| Crystal | Space group | System | Theory | Result |
|---|---|---|---|---|
| Tl2ScInSe4 | I-42m | - | r2SCAN+rVV10 | volume 28 Å³/atom |
| CsRb<sub>2</sub>Ag<sub>3</sub>Sb<sub>2</sub> | R-3m | spin-unpolarized | r2SCAN | volume 35 Å³/atom |
| W4CrGaB2 | I4/mcm | no spin | r2SCAN | shear modulus 157 GPa; Young's modulus 401 GPa |
| CsN<sub>3</sub> | P4/mmm | - | r2SCAN+rVV10 | volume 22 Å³/atom |
| AgAuF<sub>4</sub> | I4/mcm | - | an optimally tuned hybrid (PBE-based, with a spin-orbit correction) | calculated excess of the least direct gap over the band gap, by the optimally tuned hybrid 0.00 eV |
| Mn<sub>3</sub>FeSb<sub>4</sub> | Cmce | transition: Curie | PBE force theorem | Curie-Weiss temperature by the force theorem 526 K; magnon bandwidth by the force theorem 203 meV |
| LiFeS2 | P1 | - | r2SCAN+rVV10 | calculated least direct gap 1.00 eV |
| K<sub>2</sub>CuMnF<sub>6</sub> | Cmmm | - | r2SCAN+U | largest atomic moment 4.11 μB; magnetisation 0.34 T; lead of parallel spins over the best other order -33 meV per magnetic atom |
| NaHSe | Ama2 | - | r2SCAN+rVV10 | density 2.33 g/cm³; energy above competing phases 25 meV/atom; cohesive energy 2.74 eV/atom |
| Li<sub>4</sub>Sr<sub>3</sub>Mn<sub>2</sub>N<sub>6</sub> | C2/m | - | r2SCAN | largest atomic moment 1.51 μB; magnetisation 0.00 T; lead of parallel spins over the best other order -17 meV per magnetic atom |
| Zn<sub>2</sub>In<sub>2</sub>Te<sub>5</sub> | C2 | - | r2SCAN | energy of formation -0.5 eV/atom |
| Gd9O3N7 | Cm | - | PBE | volume 16 Å³/atom |